trigonal Ba2SrF6 (space group No. 164), +3.38% shear strain between [0001] and [11-20] | PBEsol | strain energy E_s: 1.846 meV/atom | σ_shear: 0.970 GPa
orthorhombic TaSr2ScO6 (space group No. 25), +1.5% uniaxial strain along [100], other dimensions held | PBE | strain energy E_s: 2.810 meV/atom | uniaxial stress σ (positive in tension): 4.526 GPa
Fe2Pt3Co3 (space group P4mm), +2.4% biaxial strain in the (001) plane, other dimensions held | MACE-MPA-0 (machine-learned potential) | strain energy E_s: 21.17 meV/atom | mean in-plane stress (negative in compression): 10.03 GPa
α-SnO (space group No. 129), -1% biaxial strain in the (001) plane | rVV10 | strain energy E_s: 1.840 meV/atom | mean in-plane stress (negative in compression): -1.593 GPa
NaZnF3 (space group Pnma), +3% biaxial strain in the (001) plane | CHGNet 0.3.0 (machine-learned potential) | strain energy E_s: 7.260 meV/atom | mean in-plane stress (negative in compression): 2.982 GPa
hexagonal GaN, +1.2% biaxial strain in the (0001) plane | SevenNet-0 (machine-learned potential) | strain energy E_s: 3.963 meV/atom | mean in-plane stress (negative in compression): 4.409 GPa
ThCr2Si2-type BaRh2As2 (space group I4/mmm), +1% uniaxial strain along [100] | PET-MAD-S 1.6 (machine-learned potential) | strain energy E_s: 0.661 meV/atom | uniaxial stress σ (positive in tension): 1.053 GPa
monoclinic VTaSi4 (space group No. 3), +3% biaxial strain in the (001) plane | LDA (remark: doubtful) | strain energy E_s: 33.28 meV/atom
bct Sn (space group I4/mmm), +2.4% biaxial strain in the (110) plane | LDA (remark: doubtful) | strain energy E_s: 5.745 meV/atom
monoclinic Co2Rh3Ru (space group No. 12), +2.4% biaxial strain in the (001) plane, other dimensions held | PBEsol (remark: doubtful) | strain energy E_s: 26.66 meV/atom
trigonal ordered WSe1.25Te0.75 (space group No. 156), +1.5% biaxial strain in the (0001) plane | PBE+D3(BJ) | strain energy E_s: 5.731 meV/atom | mean in-plane stress (negative in compression): 2.802 GPa
TlO4Cl (space group F-43m), +3% biaxial strain in the (001) plane | LDA | strain energy E_s: 4.347 meV/atom | mean in-plane stress (negative in compression): 1.307 GPa